DFT results

crystal, symmetry, theory, formation energy [eV per atom]
Fe4O5, "Cmcm, no. 63", revPBE, -0.99
CsCu2I3, "Cmcm, no. 63", vdW-DF-cx, -0.62